First-principles data

As measured, Fe (phase not stated) has a mean surface energy of 2 J/m² (high temperature, creep of wires). We ran LDA (VWN) on a (11-20) slab of hcp Fe (7.3 Å slab) (remark: doubtful: it includes the strain energy of another functional's geometry) and found that its surface energy is 4.47 J/m².

When a (010) slab of fergusonite NbLaO4 (11.4 Å slab) is calculated with DFT-PBE, the ionization energy is 6.65 eV.